formula & theory & remark & formation energy (reference species: Mo(s), CH$_4$(g), H$_2$(g)) [eV] \\
\hline
MoCp adsorbed on Mo(111) & r2SCAN+rVV10//rev-vdW-DF2 & the same calculation in rev-vdW-DF2 missed its lab check & 3.80 \\